{"formula": "Nb₂Ti₂CN₃", "sg": "Cmmm", "case": "under uniaxial strain of -0.75% in the [001] direction", "xc": "TPSS", "volume per atom [Å³ per atom]": 10.5}